We ran transition-state theory on rev-vdW-DF2//r²SCAN+rVV10 on the reaction O-H* + MoOF4 → O-MoOF3* + HF at a full inhibitor layer of acetic acid (bound by AcOH + OH* → C2H3O2* + H2O; 3.4 per nm²), less one molecule per cell, on amorphous SiO2 surface with an OH density of 4.1 nm⁻² (1.45 nm² cell, gas at 10 Pa) (remark: not checked against measurements; one patch of a glass that a learned potential made; the slab has a lower form; with estimated vibrations) and found that its log10(r_net / s⁻¹) per site at 250 °C, competing reactions neglected is -2.3, its log10(r_net / s⁻¹) per site at 400 °C, competing reactions neglected is -2.0 and its log10(r_net / s⁻¹) per site at 550 °C, competing reactions neglected is -1.7. When the reaction Ru(C6H6)(chd) → Ru(chd)* + C6H6* (Ru(C6H6)(chd) = (benzene)(1,3-cyclohexadiene)ruthenium) at a full inhibitor layer of bis(dimethylamino)dimethylsilane (bound by SiMe2(NMe2)2 → SiC6H17N2* + ½ H2; 1.9 per nm²) on pristine Ru(0001) (1.57 nm² cell, gas at 10 Pa) is calculated with transition-state theory on r²SCAN+rVV10 (remark: not checked against measurements; a higher saddle may lie on the way; an unconfirmed saddle; the inhibitors move aside, over an unknown barrier; the product can fall back, so it assumes a further step that takes 1 s; with estimated vibrations), the log10(r_net / s⁻¹) per site at 150 °C, competing reactions neglected is -4.7, the log10(r_net / s⁻¹) per site at 250 °C, competing reactions neglected is -5.1 and the log10(r_net / s⁻¹) per site at 350 °C, competing reactions neglected is -6.5.